Calculated properties

Calculations on molybdenum-site aluminum (Al_Mo) in WMoS2Te2 (P-6m2) (1 in every 4 substituted) with PBE+D3(BJ) yield a theoretical largest spacing between adjacent energy levels near the Fermi level of 0.460 eV and a theoretical energy separation between the highest filled and lowest empty states of 0.000 eV.

With HSE, we obtain for the (010) face of Sc2Se3 (Pnma) (film 3.8 angstroms in thickness) a theoretical minimum vertical band gap of 3.197 eV. When bulk Sc2Se3 (Fddd) is measured, the band gap is 2.13 eV.